First-principles data

With MS-B86bl, we obtain for tetragonal W2ScNaO8 (space group I-4, no. 82) an electron band mass of 2.08 mₑ.